Simulation summary

Q: What does DD-r2SCAN + one-dimensional multiphonon theory with HSE06 coupling give for La on Al's site next to a vacancy of O in alpha-Al2O3 (space group R-3c) (net spin 0 μB at charge 0 and 1 μB at charge -1) (remark: such values missed their lab check badly, and real capture can be far faster)?
A: The σ_n (direct multiphonon, 300 K, q = 0) is 1.2e-17 cm².

Q: What does ωB97X-D3(BJ) give for the gas-phase proton-transfer reaction Al(C2H5)(CH3O)2 + CH3OH → Al(CH3O)3 + C2H6?
A: The reaction entropy ΔS_r (298 K, 1 bar) is -21.5 J/(mol K) and the ΔZPE_rxn is 2.4 kJ mol⁻¹.

Task: estimate the optB88-vdW//rev-vdW-DF2 result for the reaction Al(C2H5)3* → Al(C2H5)2* + C2H5* on Al/Ir-terminated IrAl(110) precovered with 15.6 Ir per nm² (1.02 nm² cell) (remark: the same calculation in rev-vdW-DF2 missed its lab check on clean surfaces' barriers; no saddle, as the path falls straight to the products).
Answer: maximum energy along the proposed reaction path, relative to the gas-phase reactant -3.20 eV

Q: What does transition-state theory on HSE06-D3(BJ)//r2SCAN+rVV10 give for the ligand transfer F* + WCl6 → Cl* + WFCl5, which hands Cl to a top Zn atom (originally bonded to 4 F and 1 O) on fluorinated ZnO(10-10) in the wurtzite structure, 11.9×10¹⁴ F/cm² (1.34 nm² slab cell) (remark: r2SCAN+rVV10 missed its lab check on barriers; the surface is metastable, as it has a lower form)?
A: The log10 of the reaction rate per free site (s⁻¹) from the gas at 1 Torr and 150 °C is 1.1, the log10 of the reaction rate per free site (s⁻¹) from the gas at 1 Torr and 250 °C is 1.1, the log10 of the reaction rate per free site (s⁻¹) from the gas at 1 Torr and 350 °C is 1.0, the log10 of the first-order rate constant in s⁻¹ for reaction of the adsorbed reactant at 150 °C is 5.5, the log10 of the first-order rate constant in s⁻¹ for reaction of the adsorbed reactant at 250 °C is 6.8 and the log10 of the first-order rate constant in s⁻¹ for reaction of the adsorbed reactant at 350 °C is 7.7.

Task: estimate the r²SCAN result for an O atom (neighbours Zn at 2.02 Å (which has 4 O), In at 2.10 Å (5 O), In at 2.25 Å (6 O), In at 2.28 Å (6 O); 2.65 Å from the defect) at an O vacancy holding one H (charge +1; as H on metal; the missing O was bonded to 3 In and 1 Zn; nearest metals In at 2.0 Å, Zn at 2.2 Å, In at 2.2 Å, In at 2.7 Å and Zn at 3.3 Å) in amorphous indium-zinc oxide (2:1 In:Zn) (remark: not checked against measurements; a learned potential made the glass; without the cell's charged background, about 0.2 eV higher per unit of positive charge; with the core hole its sign may differ).
Answer: O 1s binding energy shift in the initial-state approximation, relative to the O mean in the pristine film 0.46 eV and initial-state O 1s core-level binding energy shift relative to the same atom in the defect-free structure 0.31 eV

Task: estimate the r2SCAN molecular dynamics result for one impact of a neutral 50 eV Ar atom on monolayer of MoS2 (incident at 75° from the normal, on a line that passes 1.74 Å from S at the top and 1.81 Å from S at the top, slab at 0 K, depths below the host's highest atom, negative above it) (remark: one trajectory, not a mean).
Answer: E_k(slab) after 0.8 fs 0.00 eV, E_k(slab) after 5 fs 0.00 eV, E_k(slab) after 9.2 fs 0.00 eV, E_k(slab) after 13.4 fs 0.00 eV, E_k(slab) after 17.6 fs 0.00 eV and E_k(slab) after 21.8 fs 0.00 eV

Task: estimate the ωB97X-D3(BJ) result for the product complex of the gas-phase ligand exchange RuOF4 + AlI3 → RuOF3I + AlFI2 (singlet).
Answer: relative entropy at 298 K and 1 bar (vs. separated reactants) -169.5 J/(mol K), F–Al distance for the extra bond between the two reactants 1.82 Å, F–Al Mayer BO (additional inter-reactant bond) 0.58, O–I distance for the extra bond between the two reactants 3.28 Å, O–I Mayer BO (additional inter-reactant bond) 0.18 and Hirshfeld partial charge summed over the first reactant's atoms -0.12 e

Q: What does HSE give for La on Zr's site next to N on O's site in monoclinic ZrO2 (space group P21/c) (charge -1, spin 1/2, on the O site with 4 Zr at a mean 2.21 Å, about C1 symmetry, nucleus: O with 3 Zr at 2.05 to 2.17 Å, 2.85 Å from the atom with the most spin) (remark: this charge is never the stable one)?
A: The ¹⁷O isotropic hyperfine coupling constant is -6.95 MHz, the ¹⁷O anisotropic HFCC A_aniso (A∥ = A_iso + 2A_aniso) is -4.75 MHz, the ¹⁷O quadrupolar coupling constant C_Q is -0.62 MHz, the η_EFG is 0.28, the atomic spin population (Voronoi partitioning) is 0.028 electrons and the PAW-sphere s spin population of the atom is 0.001 electrons.

Task: estimate the GGA-PBEsol result for an Au adatom on V(110) (remark: the same calculation in r2SCAN+rVV10 missed its lab check on barriers).
Answer: surface migration energy by the hopping mechanism, easiest direction 0.299 eV

Q: What does HSE give for a Si substitutional on La next to an O vacancy in hexagonal lanthanum oxide (space group #164) (charge +2, spin 1/2, on the O site with 6 La at a mean 2.73 Å, about Cs symmetry, nucleus: La with 7 O at 2.38 to 2.75 Å, 6.13 Å from the atom with the most spin) (remark: the isotropic part lacks core polarization)?
A: The ¹³⁹La Fermi contact hyperfine coupling is 12.7 MHz and the b(¹³⁹La) (A∥ = a_iso + 2b) is 0.24 MHz.

Q: What does rev-vdW-DF2 give for cyclo[C(CHC)CCCHCH] adsorbed on the (10-15) face of Ru carrying an O precoverage of 8.9 per nm² (slab cell with a surface area of 1.35 nm²) (remark: the layer rearranges into a higher form than its reference, and a lower one may exist; the search may have missed a lower arrangement of the layer)?
A: The minimum bond length from adsorbed-species carbon to surface ruthenium is 2.01 Å and the maximum C–C bond distance in the adsorbate is 1.48 Å.

Task: estimate the binary-encounter-Bethe (BEB) theory on G0W0 levels//ωB97X-D3(BJ) result for gaseous AsClBr (name: bromochloroarsenic) (remark: not checked against measurements).
Answer: total EI cross section (70 eV) 11.7 Å², total EI cross section (100 eV) 10.9 Å², total EI cross section (200 eV) 8.08 Å², total EI cross section (500 eV) 4.49 Å² and total EI cross section (1000 eV) 2.66 Å²